DFT results

Q: What does ωB97M-V//ωB97X-D3(BJ) give for the gas-phase dissociation Ta(allyl)Cl4⁺ (rearranged) → TaCl4⁺ + allyl (remark: not checked against measurements)?
A: The fragmentation energy at 0 K is 0.69 eV.